{"compound": "tetragonal Sc5ZrAg4 intermetallic", "space_group": "P4/mmm", "method": "r²SCAN", "hyperbolic bandwidth [eV]": 0.00, "interband ε2 averaged over 800–2500 nm": 30}
{"compound": "rhombohedral Ba2Mg3Al intermetallic", "space_group": "R-3m", "method": "r²SCAN", "hyperbolic bandwidth [eV]": 0.00, "interband ε2 averaged over 800–2500 nm": 41}
{"compound": "monoclinic ZrGa2Al6 intermetallic", "space_group": "C2/m", "method": "r²SCAN", "hyperbolic bandwidth [eV]": 0.00, "interband ε2 averaged over 800–2500 nm": 69}
{"compound": "rhombohedral Y4Rh9Ga5 intermetallic", "space_group": "R-3m", "method": "r²SCAN", "hyperbolic bandwidth [eV]": 0.00, "interband ε2 averaged over 800–2500 nm": 47}
{"compound": "tetragonal lanthanum rhodium iridium silicide (La2RhIr3Si4)", "space_group": "P-4m2", "method": "r²SCAN", "hyperbolic bandwidth [eV]": 0.00, "interband ε2 averaged over 800–2500 nm": 36}
{"compound": "orthorhombic Ca4RhZn3 intermetallic", "space_group": "Pmm2", "method": "r²SCAN", "hyperbolic bandwidth [eV]": 0.00, "interband ε2 averaged over 800–2500 nm": 33}
{"compound": "Nb4Re", "space_group": "R-3m", "method": "r²SCAN", "hyperbolic bandwidth [eV]": 0.00, "interband ε2 averaged over 800–2500 nm": 52}
{"compound": "Sr2Mg6Zn3", "space_group": "P-62m", "method": "r²SCAN", "hyperbolic bandwidth [eV]": 0.00, "interband ε2 averaged over 800–2500 nm": 42}
{"compound": "Ca2IrCu3Ga4", "space_group": "P-4m2", "method": "r²SCAN", "hyperbolic bandwidth [eV]": 0.00, "interband ε2 averaged over 800–2500 nm": 46}
{"compound": "Ru2Rh3Pt", "space_group": "Cmcm", "method": "r²SCAN", "hyperbolic bandwidth [eV]": 0.00, "interband ε2 averaged over 800–2500 nm": 113}
{"compound": "orthorhombic Ca5LaGa6 intermetallic", "space_group": "Cmmm", "method": "r²SCAN", "hyperbolic bandwidth [eV]": 0.00, "interband ε2 averaged over 800–2500 nm": 28}
{"compound": "hexagonal tin antimonide (Sn5Sb)", "space_group": "P6/mmm", "method": "r²SCAN", "hyperbolic bandwidth [eV]": 0.00, "interband ε2 averaged over 800–2500 nm": 42}
{"compound": "orthorhombic Sr2Pd3Au4 intermetallic", "space_group": "Fmmm", "method": "r²SCAN", "hyperbolic bandwidth [eV]": 0.00, "interband ε2 averaged over 800–2500 nm": 27}
{"compound": "Sr2Pt4GeAs3", "space_group": "P-4m2", "method": "r²SCAN", "hyperbolic bandwidth [eV]": 0.00, "interband ε2 averaged over 800–2500 nm": 28}
{"compound": "Y5PtAg4", "space_group": "P4/mmm", "method": "r²SCAN", "hyperbolic bandwidth [eV]": 0.00, "interband ε2 averaged over 800–2500 nm": 26}
{"compound": "trigonal La2AgAu6 intermetallic", "space_group": "P-3m1", "method": "r²SCAN", "hyperbolic bandwidth [eV]": 0.00, "interband ε2 averaged over 800–2500 nm": 33}
{"compound": "orthorhombic Mg8Cu2Zn intermetallic", "space_group": "Immm", "method": "r²SCAN", "hyperbolic bandwidth [eV]": 0.00, "interband ε2 averaged over 800–2500 nm": 49}
{"compound": "orthorhombic yttrium gold aluminum silicide (Y2Au5Al8Si2)", "space_group": "Cmmm", "method": "r²SCAN", "hyperbolic bandwidth [eV]": 0.00, "interband ε2 averaged over 800–2500 nm": 40}
{"compound": "Sc7Zr2", "space_group": "P-31m", "method": "r²SCAN", "hyperbolic bandwidth [eV]": 0.00, "interband ε2 averaged over 800–2500 nm": 41}
{"compound": "monoclinic La3Ga4Al7 intermetallic", "space_group": "C2/m", "method": "r²SCAN", "hyperbolic bandwidth [eV]": 0.00, "interband ε2 averaged over 800–2500 nm": 58}
{"compound": "hexagonal YRh2Ir3 intermetallic", "space_group": "P6/mmm", "method": "r²SCAN", "hyperbolic bandwidth [eV]": 0.00, "interband ε2 averaged over 800–2500 nm": 65}
{"compound": "orthorhombic Y3Mg2Au3Zn intermetallic", "space_group": "Amm2", "method": "r²SCAN", "hyperbolic bandwidth [eV]": 0.00, "interband ε2 averaged over 800–2500 nm": 35}
{"compound": "tetragonal niobium nickel arsenide (NbNi9As2)", "space_group": "P4/mmm", "method": "r²SCAN", "hyperbolic bandwidth [eV]": 0.00, "interband ε2 averaged over 800–2500 nm": 48}
{"compound": "rhombohedral Ca4AuInPb2 intermetallic", "space_group": "R-3m", "method": "r²SCAN", "hyperbolic bandwidth [eV]": 0.00, "interband ε2 averaged over 800–2500 nm": 60}
{"compound": "GdSi2", "space_group": "I41/amd", "method": "r²SCAN", "hyperbolic bandwidth [eV]": 0.00, "interband ε2 averaged over 800–2500 nm": 48}
{"compound": "La3Ir4Ga7", "space_group": "C2/m", "method": "r²SCAN", "hyperbolic bandwidth [eV]": 0.00, "interband ε2 averaged over 800–2500 nm": 44}
{"compound": "Rh5CuZn6", "space_group": "Immm", "method": "r²SCAN", "hyperbolic bandwidth [eV]": 0.00, "interband ε2 averaged over 800–2500 nm": 24}
{"compound": "tetragonal Ba2Pd3AuIn4 intermetallic", "space_group": "P-4m2", "method": "r²SCAN", "hyperbolic bandwidth [eV]": 0.00, "interband ε2 averaged over 800–2500 nm": 37}
{"compound": "Sc3Zr2Ag", "space_group": "P4/mmm", "method": "r²SCAN", "hyperbolic bandwidth [eV]": 0.00, "interband ε2 averaged over 800–2500 nm": 42}
{"compound": "tetragonal YIrSbO", "space_group": "P4/nmm", "method": "r²SCAN", "hyperbolic bandwidth [eV]": 0.43, "interband ε2 averaged over 800–2500 nm": 5.0}
{"compound": "orthorhombic La5AuSn2 intermetallic", "space_group": "Pbam", "method": "r²SCAN", "hyperbolic bandwidth [eV]": 0.00, "interband ε2 averaged over 800–2500 nm": 36}
{"compound": "monoclinic Ag5Al4 intermetallic", "space_group": "C2/m", "method": "r²SCAN", "hyperbolic bandwidth [eV]": 0.00, "interband ε2 averaged over 800–2500 nm": 43}